{"compound": "Ca2Pt3CuSi4", "space_group": "P-4m2", "method": "r2SCAN meta-GGA", "unscreened plasma energy of the conduction electrons [eV]": 4.90, "smallest principal Drude plasma energy ħω_p [eV]": 2.83, "lowest plasmon excitation energy [eV]": 17.35, "negative of the ratio of the real to the imaginary part of the permittivity at 633 nm": 0.91, "opaque-surface solar absorptance α_sol [%]": 33, "daylight transmittance of a 10 nm film [%]": 40}